Computed values

cubic Zn4P6N12Te (I-43m) / r2SCAN / bulk modulus 167 GPa
monoclinic ZrTi2Te4 (C2/m) / r2SCAN / mean-field critical temperature 225 K / Weiss constant θ 225 K / magnon bandwidth 226 meV
monoclinic In2VCl2F2 (C2/m) / r2SCAN+U+rVV10 / number of electrons in occupied 3p states per Cl atom 5.5 / VBM-referenced center of mass of the occupied Cl 3p partial DOS -4.16 eV / number of electrons in occupied 2p states per F atom 5.6 / VBM-referenced center of mass of the occupied F 2p partial DOS -6.04 eV
triclinic Ba2GaF8 (P-1) / r2SCAN / heat of formation -3.32 eV/atom